Task: estimate the DFT (r2SCAN) result for Mn3Be2Ge3 [Cmcm].
Answer: total magnetic moment per atom 0.00 μB per atom

Q: What does DFT (r2SCAN) give for Ti3CrC4 [P63/mmc]?
A: The total magnetic moment per atom is 0.00 μB per atom.

Task: estimate the DFT (r2SCAN) result for NaCl [P63/mmc].
Answer: total magnetic moment per atom 0.00 μB per atom

Q: What does DFT (r2SCAN) give for the indium tin oxide In<sub>3</sub>SnO<sub>6</sub> [Cmc2<sub>1</sub>]?
A: The total magnetic moment per atom is 0.00 μB per atom.

Task: estimate the hybrid DFT (HSE06) result for ZnGa<sub>4</sub>ON<sub>4</sub> [Imm2].
Answer: total magnetic moment per atom 0.00 μB per atom

Task: estimate the DFT (r2SCAN) result for LiMgAlF6 [P321].
Answer: total magnetic moment per atom 0.00 μB per atom

Q: What does r2SCAN+U give for the copper nickel oxide CuNi<sub>4</sub>O<sub>5</sub> [C2/m]?
A: The total magnetic moment per atom is 0.00 μB per atom.

Task: estimate the DFT (r2SCAN) result for the ruthenium beryllium silicide Ru<sub>2</sub>BeSi [Fm-3m].
Answer: total magnetic moment per atom 0.00 μB per atom

Task: estimate the DFT (r2SCAN) result for CsBaHfNbO6 [F-43m].
Answer: total magnetic moment per atom 0.00 μB per atom

Q: What does DFT (r2SCAN) give for Sc<sub>4</sub>HO<sub>3</sub> [Pm-3m]?
A: The total magnetic moment per atom is 0.14 μB per atom.

Q: What does DFT (r2SCAN) give for Te<sub>2</sub>SeO<sub>7</sub> [Pmn2<sub>1</sub>]?
A: The total magnetic moment per atom is 0.00 μB per atom.

Task: estimate the DFT (r2SCAN) result for intermetallic LuZrCdTl<sub>5</sub> [P4mm] (remark: the magnetic order is undecided).
Answer: total magnetic moment per atom 0.08 μB per atom